We ran DFT-r2SCAN on Nb4CuSi (P4/mcc) and found that its real dielectric function ε1(633 nm) is 1.9 and its absorptive part ε2 of the complex permittivity for 633 nm light is 33.